{"formula": "parallel bilayer of WSi2N4 midway between AbBcBbA BcCaCcB and AbBcBbA CaAbAaC stacking", "case": "sites lettered from the bottom, anions in capitals, in an applied vertical field D/ε0, positive upward, atoms held fixed", "xc": "r²SCAN+rVV10", "remark": "not checked against measurements", "energy relative to AbBcBbA BcCaCcB stacking at 2 V/nm [meV per unit cell]": 13.77}